Calculated properties

[DD-PBE0 on HSE06 geometries] diamond cubic Si [Fd-3m], Mo on Si's site, charge 0, spin 1, about Td symmetry, nucleus: Si with 3 Si at 2.35 Å and 1 Mo at 2.45 Å, 2.45 Å from the atom with the most spin, mean of 4 alike (remark: the isotropic part lacks core polarization): isotropic ²⁹Si hyperfine coupling a = 30.2 MHz, axial ²⁹Si hyperfine coupling b (A∥ = a + 2b) = 1.35 MHz